DFT results

* orthorhombic IrGe [#62], r2SCAN-relaxed structure, b < a < c: DFT-HSE06 G/A (ballistic) across (001) 0.628 ×10¹⁵ S/m², G/A (ballistic) across (100) 0.464 ×10¹⁵ S/m², G/A (ballistic) across (010) 0.797 ×10¹⁵ S/m², G/A (ballistic) across (110) 0.737 ×10¹⁵ S/m², G/A (ballistic) across (101) 0.509 ×10¹⁵ S/m², G/A (ballistic) across (011) 0.792 ×10¹⁵ S/m²
* Mg3In [P63/mmc], r2SCAN structure: LAK G/A (ballistic) across (0001) 0.738 ×10¹⁵ S/m², G/A (ballistic) across (101̄0) 0.702 ×10¹⁵ S/m², G/A (ballistic) across (112̄0) 0.722 ×10¹⁵ S/m², G/A (ballistic) across (101̄1) 0.743 ×10¹⁵ S/m²
* B20 RhSi [#198]: DFT-HSE06 (remark: not checked against measurements) G/A (ballistic) across (001) 0.0782 ×10¹⁵ S/m², G/A (ballistic) across (110) 0.0804 ×10¹⁵ S/m², G/A (ballistic) across (111) 0.0812 ×10¹⁵ S/m², orientation-averaged ballistic conductance per unit area 0.0803 ×10¹⁵ S/m²
* rhombohedral In₃Te₄ [#166], after r2SCAN structural relaxation: DFT-r2SCAN (remark: without dispersion, so weakly bound layers or chains may lie too far apart) G/A (ballistic) across (0001) 0.0713 ×10¹⁵ S/m², G/A (ballistic) across (101̄0) 0.216 ×10¹⁵ S/m², G/A (ballistic) across (112̄0) 0.214 ×10¹⁵ S/m², G/A (ballistic) across (101̄1) 0.215 ×10¹⁵ S/m²
* Sc4Ir7Ge6 [Im-3m], r2SCAN structure: DFT-r2SCAN G/A (ballistic) across (001) 0.279 ×10¹⁵ S/m², G/A (ballistic) across (110) 0.299 ×10¹⁵ S/m², G/A (ballistic) across (111) 0.305 ×10¹⁵ S/m²
* orthorhombic CuSe₂ [#58], structure optimized with r2SCAN, axes chosen so that b > a > c: DFT-HSE06 G/A (ballistic) across (001) 0.523 ×10¹⁵ S/m², G/A (ballistic) across (100) 0.616 ×10¹⁵ S/m², G/A (ballistic) across (010) 0.445 ×10¹⁵ S/m², G/A (ballistic) across (110) 0.586 ×10¹⁵ S/m², G/A (ballistic) across (101) 0.558 ×10¹⁵ S/m², G/A (ballistic) across (011) 0.532 ×10¹⁵ S/m²
* orthorhombic YNiSn [#62], r2SCAN-relaxed structure, b < a < c: DFT-PBEsol G/A (ballistic) across (001) 0.333 ×10¹⁵ S/m², G/A (ballistic) across (100) 0.386 ×10¹⁵ S/m², G/A (ballistic) across (010) 0.535 ×10¹⁵ S/m², G/A (ballistic) across (110) 0.496 ×10¹⁵ S/m², G/A (ballistic) across (101) 0.366 ×10¹⁵ S/m², G/A (ballistic) across (011) 0.503 ×10¹⁵ S/m²
* orthorhombic NbIr [#51], r2SCAN-optimized geometry with lattice parameters b < c < a: LAK G/A (ballistic) across (001) 0.787 ×10¹⁵ S/m², G/A (ballistic) across (100) 0.682 ×10¹⁵ S/m², G/A (ballistic) across (010) 0.953 ×10¹⁵ S/m², G/A (ballistic) across (110) 0.963 ×10¹⁵ S/m², G/A (ballistic) across (101) 0.798 ×10¹⁵ S/m², G/A (ballistic) across (011) 0.985 ×10¹⁵ S/m²
* Pd5Al3 [Pbam], r2SCAN structure, axes c < a < b: DFT-r2SCAN G/A (ballistic) across (111) 0.439 ×10¹⁵ S/m²
* tetragonal ordered PtCd₀.₅Zn₀.₅ [#123], after r2SCAN structural relaxation: r2SCAN with spin–orbit coupling G/A (ballistic) across (001) 0.700 ×10¹⁵ S/m², G/A (ballistic) across (100) 0.621 ×10¹⁵ S/m², G/A (ballistic) across (110) 0.558 ×10¹⁵ S/m², G/A (ballistic) across (101) 0.608 ×10¹⁵ S/m², G/A (ballistic) across (111) 0.578 ×10¹⁵ S/m²
* orthorhombic NaTl [#63], r²SCAN geometry, cell setting with c < b < a: r2SCAN with spin–orbit coupling G/A (ballistic) across (001) 0.325 ×10¹⁵ S/m², G/A (ballistic) across (100) 0.170 ×10¹⁵ S/m², G/A (ballistic) across (010) 0.329 ×10¹⁵ S/m², G/A (ballistic) across (110) 0.286 ×10¹⁵ S/m², G/A (ballistic) across (101) 0.307 ×10¹⁵ S/m², G/A (ballistic) across (011) 0.316 ×10¹⁵ S/m²
* Lu3Ni6Si2 [Im-3m], r2SCAN structure: DFT-HSE06 G/A (ballistic) across (001) 0.0699 ×10¹⁵ S/m², G/A (ballistic) across (110) 0.0715 ×10¹⁵ S/m², G/A (ballistic) across (111) 0.0737 ×10¹⁵ S/m²
* L21 ScAu₂In, after r2SCAN structural relaxation: LAK G/A (ballistic) across (001) 0.643 ×10¹⁵ S/m², G/A (ballistic) across (110) 0.653 ×10¹⁵ S/m², G/A (ballistic) across (111) 0.697 ×10¹⁵ S/m²
* orthorhombic LaPdCd₂ [#63], r2SCAN-relaxed structure, a < c < b: DFT-r2SCAN G/A (ballistic) across (111) 0.402 ×10¹⁵ S/m²
* orthorhombic MgGa₂ [#55], structure optimized with r2SCAN, axes chosen so that b > a > c: DFT-PBEsol G/A (ballistic) across (001) 0.557 ×10¹⁵ S/m², G/A (ballistic) across (100) 0.424 ×10¹⁵ S/m², G/A (ballistic) across (010) 0.306 ×10¹⁵ S/m², G/A (ballistic) across (110) 0.418 ×10¹⁵ S/m², G/A (ballistic) across (101) 0.540 ×10¹⁵ S/m², G/A (ballistic) across (011) 0.552 ×10¹⁵ S/m²
* V3Ga2N [P4132], r2SCAN structure: DFT-PBEsol (remark: a lower, magnetic state may exist) G/A (ballistic) across (001) 0.195 ×10¹⁵ S/m², G/A (ballistic) across (110) 0.199 ×10¹⁵ S/m², G/A (ballistic) across (111) 0.201 ×10¹⁵ S/m²
* Ca2AgSi3 [Fmmm], r2SCAN structure, axes a < b < c: DFT-PBEsol G/A (ballistic) across (001) 0.111 ×10¹⁵ S/m², G/A (ballistic) across (100) 0.163 ×10¹⁵ S/m², G/A (ballistic) across (010) 0.100 ×10¹⁵ S/m², G/A (ballistic) across (110) 0.131 ×10¹⁵ S/m², G/A (ballistic) across (101) 0.147 ×10¹⁵ S/m², G/A (ballistic) across (011) 0.102 ×10¹⁵ S/m²
* tetragonal CaNiN [#131], after r2SCAN structural relaxation: DFT-r2SCAN G/A (ballistic) across (001) 0.0653 ×10¹⁵ S/m², G/A (ballistic) across (100) 0.604 ×10¹⁵ S/m², G/A (ballistic) across (110) 0.737 ×10¹⁵ S/m², G/A (ballistic) across (101) 0.542 ×10¹⁵ S/m², G/A (ballistic) across (111) 0.695 ×10¹⁵ S/m²
* orthorhombic Ag₂BiO₃ [#52], r²SCAN geometry, a < b < c setting: r2SCAN with spin–orbit coupling (remark: its Fermi surface is small, so slight doping could change this greatly) G/A (ballistic) across (111) 0.0396 ×10¹⁵ S/m²
* B2 PdAl [#221]: LAK (remark: not checked against measurements) G/A (ballistic) across (001) 0.906 ×10¹⁵ S/m², G/A (ballistic) across (110) 0.921 ×10¹⁵ S/m², G/A (ballistic) across (111) 0.952 ×10¹⁵ S/m², orientation-averaged ballistic conductance per unit area 0.924 ×10¹⁵ S/m²
* cubic LiAg₂Al [#225], after r2SCAN structural relaxation: LAK G/A (ballistic) across (001) 0.857 ×10¹⁵ S/m², G/A (ballistic) across (110) 0.844 ×10¹⁵ S/m², G/A (ballistic) across (111) 0.874 ×10¹⁵ S/m²
* La2Pd2In [P4/mbm], r2SCAN structure: LAK G/A (ballistic) across (001) 0.364 ×10¹⁵ S/m², G/A (ballistic) across (100) 0.385 ×10¹⁵ S/m², G/A (ballistic) across (110) 0.384 ×10¹⁵ S/m², G/A (ballistic) across (101) 0.386 ×10¹⁵ S/m², G/A (ballistic) across (111) 0.396 ×10¹⁵ S/m²
* orthorhombic Hf₂CuGe₄ [#63], structure optimized with r2SCAN, axes chosen so that b > a > c: DFT-HSE06 G/A (ballistic) across (001) 0.379 ×10¹⁵ S/m², G/A (ballistic) across (100) 0.417 ×10¹⁵ S/m², G/A (ballistic) across (010) 0.188 ×10¹⁵ S/m², G/A (ballistic) across (110) 0.416 ×10¹⁵ S/m², G/A (ballistic) across (101) 0.364 ×10¹⁵ S/m², G/A (ballistic) across (011) 0.378 ×10¹⁵ S/m²
* YPdZn [Pnma], r2SCAN structure, axes b < a < c: DFT-r2SCAN G/A (ballistic) across (111) 0.556 ×10¹⁵ S/m²
* orthorhombic YNiGe [#62], r2SCAN-relaxed structure, b < a < c: DFT-r2SCAN G/A (ballistic) across (001) 0.375 ×10¹⁵ S/m², G/A (ballistic) across (100) 0.412 ×10¹⁵ S/m², G/A (ballistic) across (010) 0.590 ×10¹⁵ S/m², G/A (ballistic) across (110) 0.544 ×10¹⁵ S/m², G/A (ballistic) across (101) 0.400 ×10¹⁵ S/m², G/A (ballistic) across (011) 0.553 ×10¹⁵ S/m²
* orthorhombic CsHg₂ [#74], r²SCAN geometry, a < b < c setting: DFT-PBEsol G/A (ballistic) across (001) 0.241 ×10¹⁵ S/m², G/A (ballistic) across (100) 0.311 ×10¹⁵ S/m², G/A (ballistic) across (010) 0.244 ×10¹⁵ S/m², G/A (ballistic) across (110) 0.296 ×10¹⁵ S/m², G/A (ballistic) across (101) 0.279 ×10¹⁵ S/m², G/A (ballistic) across (011) 0.244 ×10¹⁵ S/m²
* hcp Ru: TASK (remark: not checked against measurements) G/A (ballistic) across (0001) 1.71 ×10¹⁵ S/m², G/A (ballistic) across (101̄0) 1.45 ×10¹⁵ S/m², G/A (ballistic) across (112̄0) 1.51 ×10¹⁵ S/m², G/A (ballistic) across (101̄1) 1.66 ×10¹⁵ S/m², orientation-averaged ballistic conductance per unit area 1.66 ×10¹⁵ S/m²
* orthorhombic NbRhSi [#62], r2SCAN-relaxed structure, b < a < c: DFT-PBEsol G/A (ballistic) across (111) 0.170 ×10¹⁵ S/m²
* B2 YCd, after r2SCAN structural relaxation: DFT-HSE06 G/A (ballistic) across (001) 0.520 ×10¹⁵ S/m², G/A (ballistic) across (110) 0.591 ×10¹⁵ S/m², G/A (ballistic) across (111) 0.605 ×10¹⁵ S/m²
* tetragonal Be₄B [#129], after r2SCAN structural relaxation: DFT-HSE06 G/A (ballistic) across (001) 0.289 ×10¹⁵ S/m², G/A (ballistic) across (100) 0.594 ×10¹⁵ S/m², G/A (ballistic) across (110) 0.596 ×10¹⁵ S/m², G/A (ballistic) across (101) 0.569 ×10¹⁵ S/m², G/A (ballistic) across (111) 0.575 ×10¹⁵ S/m²
* tetragonal YC₂: LAK (remark: not checked against measurements) G/A (ballistic) across (001) 0.824 ×10¹⁵ S/m², G/A (ballistic) across (100) 0.652 ×10¹⁵ S/m², G/A (ballistic) across (110) 0.601 ×10¹⁵ S/m², G/A (ballistic) across (101) 0.705 ×10¹⁵ S/m², G/A (ballistic) across (111) 0.643 ×10¹⁵ S/m², orientation-averaged ballistic conductance per unit area 0.701 ×10¹⁵ S/m²
* orthorhombic SrIn [#43], structure optimized with r2SCAN, axes chosen so that b > a > c: DFT-PBEsol G/A (ballistic) across (001) 0.0718 ×10¹⁵ S/m², G/A (ballistic) across (100) 0.117 ×10¹⁵ S/m², G/A (ballistic) across (010) 0.0875 ×10¹⁵ S/m², G/A (ballistic) across (110) 0.114 ×10¹⁵ S/m², G/A (ballistic) across (101) 0.0994 ×10¹⁵ S/m², G/A (ballistic) across (011) 0.0764 ×10¹⁵ S/m²